Computed values

formula	system	method	remark	core-level C 1s binding-energy shift (relative to C bonded to 3 H and C in gaseous Ti(NEtMe)4) [eV]
α-cristobalite SiO2(101) with 4.9 single silanols per nm²	C atom (in C12H33N4Ti; bonded to 3 H and C; one of 4 alike) of reacted Ti(NEtMe)4 (turned into C12H33N4Ti (with H from the slab, on O)), coverage 0.61 per nm²	PBEsol ΔSCF on r2SCAN+rVV10 geometries	not checked against measurements; other products may be lower	0.08